DFT results

Ag atom dissolved interstitially in amorphous In2O3, charge +1 e, most stable site in each amorphous cell, cell-averaged
functional: r2SCAN
remark: a learned potential made the glass
Bader charge of Ag: 0.56 e
total spin magnetic moment: 0.0 μ_B

Ag atom dissolved interstitially in amorphous Al3O3N, +1 charge state, average over supercells
functional: r2SCAN
remark: a learned potential made the glass
Bader atomic charge of Ag at the TS of the hop: 0.51 e
total magnetisation at the diffusion saddle point: 0.0 μ_B
nearest-neighbor distance of Ag at the transition state of migration: 2.15 angstrom
deformation energy of the glass at the diffusion transition state: 2.47 eV